- zinc on the hafnium site near the interface of a-HfO2 on a-InGa3Zn2O8, 0.9 Å into the amorphous HfO2 from interface 2, at a site bonded to 6 O, Fermi level at the VBM of amorphous InGa3Zn2O8, against hcp Zn and hcp Hf: HISS (remark: one site in one model; a hybrid's energy for a metal is a doubtful reference; not checked against measurements) ΔH_f (q = 0) 8.82 eV, ΔH_f (q = -1) 11.53 eV, ΔH_f (q = -2) 13.32 eV
- CH3O adsorbed on Ir(111) precovered with 7.8 CO per nm², 1.03 nm² cell: rev-vdW-DF2 (remark: this method missed its lab check on clean surfaces; the layer rearranges into a higher form than its reference, and a lower one may exist) formation energy referenced to gas-phase CH4, H2O and H2 1.35 eV, weakening of adsorption relative to the clean surface (positive if weaker) 0.22 eV
- SiH2Cl(ads) on Mo3Si(110) (Si-term., 3.7 PF3/nm² preadsorbed), 1.35 nm² cell: RPBE//rev-vdW-DF2 (remark: the same calculation in rev-vdW-DF2 missed its lab check on clean surfaces) formation energy referenced to gas-phase SiH4, HCl and H2 -0.61 eV, weakening of adsorption relative to the clean surface (positive if weaker) 0.75 eV
- Cl_O defect in a-In-Ga-Zn-O with a cation ratio of In:Ga:Zn = 1:1:2, at an O site originally bonded to Zn at 1.94 Å, Zn at 2.00 Å, In at 2.12 Å, Ga at 2.14 Å, Fermi level at the conduction band minimum, against ½Cl2 and ½O2: DFT-HSE06 (remark: a learned potential made the glass; not checked against measurements; one site in one model; includes a lasting rearrangement of the glass) charged-state formation energy (q = +1) 1.49 eV
- O at an interstitial site near the interface between (001)-oriented silicon and its SiO2 overlayer in model 3, 0.1 Å into the Si from interface 1, bonded to 2 Si at charge 0, bonded to 2 Si at charge -2, Fermi level at the VBM of Si, against O2 molecules: DFT-HSE06 (remark: one site in one model; not checked against measurements) ΔH_f (q = 0) -3.88 eV
- CH3C(CH)NCCHN on Co/Si-terminated CoSi2(110): optB88-vdW//rev-vdW-DF2 (remark: the same calculation in rev-vdW-DF2 missed its lab check) formation energy referenced to gas-phase CH4, NH3 and H2 5.57 eV
- atomic C adsorbed on Al/Co-terminated CoAl(110) precovered with 14.3 Al per nm², 0.91 nm² cell: rev-vdW-DF2 (remark: this method missed its lab check on clean surfaces; the surface itself rearranges) formation energy referenced to gas-phase CH4 and H2 1.52 eV, weakening of adsorption relative to the clean surface (positive if weaker) 0.05 eV
- CH2* on Rh(111) bearing 2.5 pre-adsorbed N,N′-dimethylacetamidinate (Me-amd) ligands per nm², 1.57 nm² cell, Me-amd: N,N'-dimethylacetamidinate: optB88-vdW//rev-vdW-DF2 (remark: the same calculation in rev-vdW-DF2 missed its lab check on clean surfaces) formation energy referenced to gas-phase CH4 and H2 0.82 eV
- adsorbed SiHCl2 on Si-terminated TaSi2(10-12) carrying 7.9 pre-adsorbed Br per nm², 1.53 nm² cell: r2SCAN+rVV10//rev-vdW-DF2 (remark: the same calculation in rev-vdW-DF2 missed its lab check on clean surfaces; the surface itself rearranges; the layer rearranges into a higher form than its reference, and a lower one may exist; the layer has a lower arrangement that the search missed; may include a further rebuilding of the surface) formation energy referenced to gas-phase HCl, SiH4 and H2 -1.22 eV
- C on Si's site near the interface of SiO2 on 4H-SiC(11-20), 2.0 Å into the amorphous SiO2 from interface 2, at a site bonded to 1 C + 3 O, Fermi level at the VBM of 4H-SiC, against graphite and Si: HISS (remark: one site in one model; not converged with the cell's size; not checked against measurements) ΔH_f (q = -2) 14.06 eV
- CH2CHCHC on η2-CuAl(001) with mixed Al/Cu termination (cell axes ordered b < c < a): r2SCAN+rVV10//rev-vdW-DF2 (remark: the same calculation in rev-vdW-DF2 missed its lab check) formation energy referenced to gas-phase CH4 and H2 5.17 eV
- Zn on Al's site near the interface of amorphous Al2O3 on amorphous InGaZnO4, 5.0 Å into the amorphous Al2O3 from interface 1, at a site bonded to 5 O, Fermi level at the VBM of amorphous InGaZnO4, against hcp Zn and fcc Al: DFT-r2SCAN (remark: one site in one model; not checked against measurements) ΔH_f (q = +1) 6.11 eV, ΔH_f (q = 0) 6.00 eV
- interstitial O in the Si4O5N2/Si(001) interface region, 0.1 Å into the amorphous Si4O5N2 from interface 1, bonded to 2 Si at charge 0, bonded to 2 Si at charge -2, Fermi level at the VBM of Si, against O2 molecules: DFT-HSE06 (remark: one site in one model; its rebonding leaves an atom further out short of a bond; not checked against measurements) ΔH_f (q = -1) 0.07 eV, ΔH_f (q = -2) 0.75 eV
- Hf(MeCp)2(CH3) adsorbed on Si-terminated HfSi(210) (axes b < c < a): RPBE//rev-vdW-DF2 (remark: the same calculation in rev-vdW-DF2 missed its lab check) formation energy, ΔE_form, using solid Hf, CH4 gas and H2 gas as references 13.87 eV
- Ir(CH2CHCH) adsorbed on Si-terminated IrSi(011) (b < a < c) precovered with 15.3 Si nm⁻², 1.57 nm² cell: rev-vdW-DF2 (remark: this method missed its lab check on clean surfaces; the surface itself rearranges; the layer is metastable) formation energy, ΔE_form, using solid Ir, CH4 gas and H2 gas as references 1.49 eV
- Ta(CH3O)5(NH2) adsorbed on N-terminated ε-TaN(10-11): optB88-vdW//rev-vdW-DF2 (remark: the same calculation in rev-vdW-DF2 missed its lab check; some starts fell apart, so it may be short-lived) energy of formation from Ta(s), CH4(g), H2O(g), NH3(g) and H2(g) -3.27 eV
- adsorbed CH2C(O)CHCO on Pt(111): r2SCAN+rVV10//rev-vdW-DF2 (remark: the same calculation in rev-vdW-DF2 missed its lab check) formation energy referenced to gas-phase CH4, H2O and H2 5.07 eV
- adsorbed Al(CH3)2 on Al-terminated Al3Ti(110) carrying 15.0 pre-adsorbed F per nm², 1.4 nm² cell: r2SCAN+rVV10//rev-vdW-DF2 (remark: the same calculation in rev-vdW-DF2 missed its lab check on clean surfaces; the surface itself rearranges; the layer has a lower arrangement that the search missed; may include a further rebuilding of the surface) formation energy, ΔE_form, using solid Al, CH4 gas and H2 gas as references -0.08 eV
- CHCHC on the Ni-terminated (100) surface of δ-Ni2Si (axes b < a < c) bearing 15.3 Si atoms per nm², 1.05 nm² cell: rev-vdW-DF2 (remark: this method missed its lab check on clean surfaces) formation energy referenced to gas-phase CH4 and H2 3.57 eV, weakening of adsorption relative to the clean surface (positive if weaker) -0.08 eV
- O2 interstitial in amorphous In-Zn oxide with a cation ratio of In:Zn = 2:1, at a site beside a void where it rests at charge 0 as a triplet O2 molecule, with O bonded to Zn at 2.45 Å, and O bonded to In at 2.59 Å, Fermi level at the conduction band minimum, against O2 gas: HSE06 (relaxed in HSE06) (remark: a learned potential made the glass; not checked against measurements, and a related check on crystals missed; without dispersion; one site in one model; includes a lasting rearrangement of the glass) charged-state formation energy (q = -1) 1.09 eV
- COOH adsorbed on Ru(0001) precovered with 11.8 F per nm², 1.02 nm² cell: RPBE//rev-vdW-DF2 (remark: the same calculation in rev-vdW-DF2 missed its lab check on clean surfaces) formation energy referenced to gas-phase H2O, CH4 and H2 2.93 eV, weakening of adsorption relative to the clean surface (positive if weaker) 1.06 eV
- CHC on Al/Ru-terminated RuAl(110): rev-vdW-DF2 (remark: this method missed its lab check) formation energy referenced to gas-phase CH4 and H2 2.27 eV
- interstitial O near the interface of orthorhombic Hf0.5Zr0.5O2(100) on amorphous Al2O3, 0.6 Å into the orthorhombic Hf0.5Zr0.5O2 from interface 1, bonded to 1 Hf + 1 O + 1 Zr at charge 0, bonded to 2 Al + 1 Hf + 1 Zr at charge -2, Fermi level at the VBM of orthorhombic Hf0.5Zr0.5O2, against O2 molecules: HISS (remark: one site in one model; the defect moves or rebonds away from this site; not checked against measurements) ΔH_f (q = -1) 4.65 eV
- interstitial O near the interface of amorphous HfO2 on amorphous InGaZnO4, 1.6 Å into the amorphous InGaZnO4 from interface 1, bonded to 1 In + 1 O + 1 Zn at charge 0, bonded to 1 Hf + 1 In + 1 Zn at charge -2, Fermi level at the VBM of amorphous InGaZnO4, against O2 molecules: HISS (remark: one site in one model; not checked against measurements) ΔH_f (q = 0) 0.66 eV, ΔH_f (q = -1) 3.43 eV
- CH3O adsorbed on Al-terminated D023-ZrAl3(110): rev-vdW-DF2 (remark: this method missed its lab check) formation energy referenced to gas-phase CH4, H2O and H2 -0.66 eV
- H adsorbed on the Al/Ir-terminated (110) surface of IrAl with 4.9 preadsorbed I atoms per nm², 1.02 nm² cell: optB88-vdW//rev-vdW-DF2 (remark: the same calculation in rev-vdW-DF2 missed its lab check on clean surfaces) E_f [reference species: H2(g)] -0.32 eV, weakening of adsorption relative to the clean surface (positive if weaker) 0.25 eV
- silver interstitial close to the amorphous HfO2/amorphous InGaZn4O7 interface, 3.7 Å into the amorphous InGaZn4O7 from interface 2, bonded to 4 O at charge +5, bonded to 3 O + 3 Zn at charge +1, Fermi level at the VBM of amorphous InGaZn4O7, against fcc Ag: DFT-HSE06 (remark: one site in one model; a hybrid's energy for a metal is a doubtful reference; not checked against measurements) ΔH_f (q = +1) -1.13 eV
- C2 adsorbed on Mo(321) precovered with 18.9 O per nm², 1.11 nm² cell: rev-vdW-DF2 (remark: this method missed its lab check on clean surfaces; the surface itself rearranges; the layer rearranges into a higher form than its reference, and a lower one may exist; an adsorbed state may be short-lived; the layer has a lower arrangement that the search missed; may include a further rebuilding of the surface) formation energy referenced to gas-phase CH4 and H2 5.33 eV, weakening of adsorption relative to the clean surface (positive if weaker) 3.65 eV
- CH3C(C)(CH3)NH2 adsorbed on W(110): RPBE//rev-vdW-DF2 (remark: the same calculation in rev-vdW-DF2 missed its lab check) formation energy referenced to gas-phase CH4, NH3 and H2 3.02 eV
- hydrogen interstitial close to the amorphous ZrO2/amorphous Al2O3 interface, 5.8 Å into the amorphous ZrO2 from interface 2, bonded to 1 O at charge +1, bonded to 2 Zr at charge -1, Fermi level at the VBM of amorphous ZrO2, against H2 molecules: HISS (remark: one site in one model; its depth differs with its charge; not checked against measurements) ΔH_f (q = +1) -4.31 eV
- missing N atom near the interface of an Al2SiO5 film on GaN(0001), 1.5 Å into the GaN from interface 1, the Ga face, (0001), of GaN against Al2SiO5, at a site bonded to 4 Ga, Fermi level at the VBM of GaN, against N2 molecules: DFT-r2SCAN (remark: one site in one model; the defect moves or rebonds away from this site; includes a wider rearrangement of the stack; not converged with the cell's size; not checked against measurements) ΔH_f (q = +3) -2.30 eV, ΔH_f (q = +2) -0.25 eV
- nitrogen vacancy (V_N) close to the interface between amorphous Al2O3 and amorphous Si3N4, 4.1 Å into the amorphous Si3N4 from interface 2, at a site bonded to 2 Si, Fermi level at the VBM of amorphous Si3N4, against N2 molecules: HISS (remark: one site in one model; its rebonding leaves an atom further out short of a bond; not checked against measurements) ΔH_f (q = +2) -1.00 eV